Calculated properties

* amorphous HfO2 with 6.7 OH per nm², H2O adsorbed on a full inhibitor layer of 2,2,6,6-tetramethyl-3,5-heptanedione (enol) (bound by Hthd + OH* → C11H19O2* + H2O; 1.7 per nm²), 1.19 nm² cell: rev-vdW-DF2//r2SCAN+rVV10 (remark: r2SCAN+rVV10 missed its lab check on layers' densities and losses; one patch of a glass that a learned potential made) E_ads of the molecule (negative = bound) -1.01 eV
* clean TiN(100), bis(cyclopentadienyl)nickel adsorbed on a full inhibitor layer of butanethiol (bound by BuSH → C4H9S* + ½ H2; 5.6 per nm²), less one molecule per cell,, 1.78 nm² of surface per supercell: r2SCAN+rVV10 (remark: not checked against measurements; the reference layer relaxed to a lower form) E_ads of the molecule (negative = bound) -0.49 eV
* a-SiO2 (4.1 OH/nm²), HfCl4 adsorbed on a full inhibitor layer of (dimethylamino)dimethyl(octyl)silane (bound by SiMe2(nOct)(NMe2) + H* → SiC10H23* + C2H7N; 2.8 per nm²), 1.45 nm² of surface per supercell: HSE06-D3(BJ)//r2SCAN+rVV10 (remark: not checked against measurements; one patch of a glass that a learned potential made; the slab has a lower form) E_ads of the molecule (negative = bound) -0.78 eV